Calculated properties

Task: estimate the r²SCAN result for V_As near the HfO2/GaAs(110) interface (0.9 Å deep in GaAs, measured from interface 1 (upper (110) face of GaAs against HfO2), 3 Ga + 1 Hf neighbours) (remark: one site in one model; a metastable level in HSE06; includes a wider rearrangement of the stack; the defect moves or rebonds away from this site; not converged with the cell's size; the same calculation in HSE06 missed its lab check).
Answer: transition level above valence band of GaAs (-1/-2) 0.81 eV

Task: estimate the r²SCAN result for a vacant As site near the interface of Al2O3 with As-terminated GaAs(001) (3.6 Å into the GaAs from interface 1, the upper As-terminated (001) face of GaAs against Al2O3, at a site bonded to 4 Ga) (remark: one site in one model; one charge is only metastable; the defect moves or rebonds away from this site; not converged with the cell's size; the same calculation in HSE06 missed its lab check).
Answer: transition level above valence band of GaAs (-1/-2) 0.90 eV